{"formula": "O_i point defect near the interface of a-Al2O3 on a-SiO2", "case": "within amorphous Al2O3, 2.0 Å off interface 1, attached to 3 Al in charge state q = +2, to 4 Al in charge state q = -2", "xc": "HSE06", "remark": "one site in one model; one charge is only metastable; the glass itself may hold the carrier; includes a wider rearrangement of the stack; the defect moves or rebonds away from this site; not converged with the cell's size; this method missed its lab check; includes rebonding", "vertical defect level above the valence band edge of amorphous Al2O3, charge state +2 to +1 [eV]": 4.42, "structural relaxation energy after vertical charging, q = +2 to q = +1 [eV]": 4.81, "ΔQ between the relaxed geometries of charge states +2 and +1 [amu^½ Å]": 6.4}